DFT results

(110) face of germanium capped with chlorine atoms, neutral N atom on Ge's site, lateral cell area of 1.36 nm² by r2SCAN+rVV10 (remark: includes a rearrangement of the surface; includes the strain of a crowded layer; the dopant has lost some of that site's bonds) → average length of the bonds to the host lattice formed by nitrogen in the topmost atomic plane 1.90 Å
bare GaP(110) surface, reaction N (adatom) + P (top layer) → N (top layer) + P (adatom) (incorporation of an adatom), lateral cell area of 1.25 nm² by r2SCAN+rVV10 (remark: includes a rearrangement of the surface) → average bond length between N in the topmost layer and the host atoms 1.87 Å